First-principles data

4-atom Ir cluster on hydroxylated α-Al2O3(0001), with 15.3 bridging OH per nm², unreacted adsorbed state by HSE06+D3(BJ)//r2SCAN+rVV10 (remark: the same calculation in r2SCAN+rVV10 missed its lab check; the flat form isn't level) → energy of the heaped or upright form less the flat-lying form -0.68 eV
a 2-atom W cluster on monolayer WSe2, unreacted with the surface by HSE06+D3(BJ)//r2SCAN+rVV10 (remark: the same calculation in r2SCAN+rVV10 missed its lab check; rests on an intact structure that is metastable against reacting with the surface) → energy of the heaped or upright form less the flat-lying form 0.08 eV